Simulation summary

dinickel boride (Ni2B) (Fddd, orthorhombic) (slab: large) was studied in DFT (r2SCAN), where its r²SCAN adsorption energy of N equals -0.62 eV, its r²SCAN adsorption energy of O equals -0.65 eV and its nitrogen adsorption energy minus oxygen adsorption energy with the r2SCAN meta-GGA functional equals 0.03 eV.

Within DFT (r2SCAN), Tc3P(001) surface (I-4, tetragonal) (slab: large) is found to have a r²SCAN adsorption energy of N of -1.44 eV, a r²SCAN adsorption energy of O of -1.25 eV and a nitrogen adsorption energy minus oxygen adsorption energy with the r2SCAN meta-GGA functional of -0.19 eV.

Zn4CuLa(10-10) surface (P-6m2, hexagonal) was studied in DFT (r2SCAN), where its r²SCAN adsorption energy of N equals -1.44 eV.

Within DFT (r2SCAN), AlRh2Nd2(100) surface (C2/c, monoclinic) is found to have a r²SCAN adsorption energy of N of -1.43 eV.

Tc3Ge(31-2) surface (C2/m, monoclinic) (slab: large) was studied in DFT (r2SCAN), where its r²SCAN adsorption energy of N equals -1.65 eV, its r²SCAN adsorption energy of O equals -1.08 eV and its nitrogen adsorption energy minus oxygen adsorption energy with the r2SCAN meta-GGA functional equals -0.57 eV.

The (001) surface of Fe3Al (P4/mmm) (slab: large) was studied in DFT (r2SCAN), where its r²SCAN adsorption energy of N equals -1.19 eV, its r²SCAN adsorption energy of O equals -1.34 eV and its nitrogen adsorption energy minus oxygen adsorption energy with the r2SCAN meta-GGA functional equals 0.14 eV.

Within DFT (r2SCAN), Os4FeMn3(112) surface (P4/mmm, tetragonal) (slab: large) is found to have a r²SCAN adsorption energy of N of -1.37 eV, a r²SCAN adsorption energy of O of -0.89 eV and a nitrogen adsorption energy minus oxygen adsorption energy with the r2SCAN meta-GGA functional of -0.48 eV.

Within DFT (r2SCAN), Zn9Ir15Co8(0001) surface (P-6m2, hexagonal) (slab: large) is found to have a r²SCAN adsorption energy of N of -1.09 eV, a r²SCAN adsorption energy of O of -0.14 eV and a nitrogen adsorption energy minus oxygen adsorption energy with the r2SCAN meta-GGA functional of -0.95 eV.